Computed values

Compound; System; Functional; Remark; Result
the reaction Ru(chd)(CO)3* → Ru(CO)3* + chd* on Ru(0001) precovered with 7.5 O per nm²; 1.59 nm² cell, chd: 1,3-cyclohexadiene; r2SCAN+rVV10//rev-vdW-DF2; "the same calculation in rev-vdW-DF2 missed its lab check on clean surfaces' barriers; only an estimate, as no saddle converged; the clean surface's value is doubtful"; transition-state destabilisation relative to the clean surface, both energies referenced to the gas (positive = less stable) 2.47 eV
surface-hydroxylated m-HfO2(-111) (2.3 OH_t and 2.3 OH_br per nm²); "Hf atom (in C9H17HfN2; bonded to 2 N and 5 C, and to 2 O of the surface) of the adsorbed product of the step O-H* + HfCp(NMe2)3 → O-Hf(C5H5)(NMe2)2* + HNMe2, areal coverage of 0.76 per square nanometer"; PBEsol ΔSCF on r2SCAN+rVV10 geometries; "not checked against measurements; the product may have lower forms; less sure for a transition metal in a compound"; hafnium 4f7/2 binding energy minus that of hafnium bonded to 3 nitrogen and 5 carbon atoms in gaseous HfCp(NMe2)3 0.58 eV
the gas-phase abstraction Nb((CH3)3CN)(N(CH3)2)3 + H → Nb((CH3)3CN)(CH3NCH2)(N(CH3)2)2 + H2; -; ωB97X-D3(BJ); -; "internuclear separation of the reacting C–H bond in the first reactant 1.11 Å; Mayer bond order of the reacting C-H bond in the first reactant 0.95; Hirshfeld charge of Nb in the first reactant 0.78 e; first-reactant Hirshfeld net charge on the reacting C -0.07 e"
underdense amorphous InGaZnO4 of density 5.53 g/cm³; "O atom (bonded to 3 In and 1 Zn; to 3 In without the defect; 3.49 Å from the defect) at an O vacancy holding one H (charge -1; as H on metal; the missing O was bonded to 2 In and 1 Ga; nearest metals Ga at 2.0 Å, In at 2.6 Å, In at 2.9 Å, Ga at 2.9 Å and Zn at 3.3 Å)"; DFT-r2SCAN; "not checked against measurements; a learned potential made the glass; metals trap two of the electrons, and in HSE06 such forms are almost never as stable as charge +1; without the cell's charged background, about 0.2 eV higher per unit of positive charge; with the core hole its sign may differ"; "initial-state O 1s core-level shift (CLS) from the mean O binding energy in the defect-free film -0.45 eV; O 1s BE shift (initial state only, same atom, defective minus pristine) 0.32 eV"
conversion of adsorbed MoO2(C2H5)I and adsorbed hydrogen into adsorbed MoO2I and adsorbed C2H6 on Mo(110); -; optB88-vdW//rev-vdW-DF2; "the same calculation in rev-vdW-DF2 missed its lab check; only an estimate, as no saddle converged"; reaction barrier referenced to the separately adsorbed reactants 0.85 eV
hydroxylated α-cristobalite SiO2(101) with 4.9 single silanols per nm²; "reaction O-Si(nPr)(OMe)2* + H2O → O-Si(OH)(OMe)2* + C3H8 (co-reactant's ligand exchange; following O-H* + Si(nPr)(OMe)3 → O-Si(nPr)(OMe)2* + MeOH; the grafted Si is bonded to one O of the surface), 1.63 nm² supercell"; ωB97M-V//r2SCAN+rVV10; not checked against measurements; "adsorption energy before reaction (negative if bound) -0.57 eV; reaction energy from separated reactants to separated products -0.99 eV; E_rxn at the most stable site found (separated products vs. separated reactants) -1.07 eV; energy of reaction from isolated reactants to adsorbed products, before any product desorbs -1.32 eV; desorption energy of the gaseous product 0.33 eV"
t-ZrO2; Sc_Zr, Δμi = 0 for all elements, relative to the elemental phases; rev-vdW-DF2 with HSE06 band edges; not checked against measurements; "formation energy for EF in the middle of the band gap 0.73 eV; most stable charge state with the Fermi level at midgap -1 e"
beta-Si3N4; Al_Si–Si_N center, charge +2, C1 symmetry, local vibrational mode: the 3rd highest of 3, mostly of atoms other than the defect's Al, in a phonon gap; DFT-r2SCAN; may lie within the host's longitudinal optical band; "fraction of the mode's kinetic energy on one N atom 2.06 Å from the defect Al atom 0.35; kinetic energy distribution (KED) fraction for one nitrogen atom in the vicinity of the defect 0.29; fraction of the mode's kinetic energy on one N atom 1.89 Å from the defect Al atom 0.04"
gas-phase ion-pair formation e⁻ + GaH3(NMe3) → GaH2(NMe3)⁺ + H⁻ + e⁻; -; r2SCAN-D4//ωB97X-D3(BJ); not checked against measurements; reaction threshold energy from thermochemistry at 0 K 8.21 eV
H_i near the Al2O3/4H-SiC(0001) interface; 1.2 Å into the amorphous Al2O3 from interface 1, the Si face, (0001), of 4H-SiC against Al2O3, bonded to 1 O at charge +1, bonded to 2 Al at charge -1; HISS; "one site in one model; shallow levels aren't counted; includes a wider rearrangement of the stack; its depth differs with its charge"; "stable charge state q at EF = EV (4H-SiC) 1 e; defect charge state with the Fermi level at the conduction band edge of 4H-SiC -1 e"
orthorhombic Ru2Si3; -; r2SCAN+rVV10//rev-vdW-DF2; not checked against measurements; "Gibbs free energy of formation at 200 °C (harmonic approximation) -0.629 eV per atom; Gibbs free energy of formation at 300 °C (harmonic approximation) -0.628 eV per atom; Gibbs free energy of formation at 400 °C (harmonic approximation) -0.628 eV per atom"
a-SiC:H with 42 at.% H (modeled as Si40C44H60); reaction Si-H + H2O → Si-OH + H2 of one molecule with one Si-H bond, at one typical bond of length 1.48 Å, where the Si under attack is bound to H at 1.48 Å and three C at 1.92, 1.93 and 2.03 Å, and the departing H to 1 Si; transition-state theory on r2SCAN+rVV10; "not checked against measurements; the glass is a bond-switching model; no tunnelling or back reaction"; log10 of the frequency factor in s⁻¹ at 900 °C, zero-point term included 12.5